DFT-PBEsol run on BaSrF₂I₂(112̄0) slab (#166), 6.4 Å film finished: calculated band gap = 3.2 eV
SevenNet-0 (machine-learned potential) run on HfNi₂Si₂(1 0 0) slab (#139), 3.8 Å film finished: γ_surf = 1.9 J m⁻²
DFT (LDA) run on CdZnS₂(112̄0) slab (#160), 7.9 Å film finished: EA = 4.4 eV
SevenNet-l3i5 (machine-learned potential) run on A15 Nb3Ga (Pm-3n), In substituting for Ga, 1 in 8 finished: substitution energy = 0.7 eV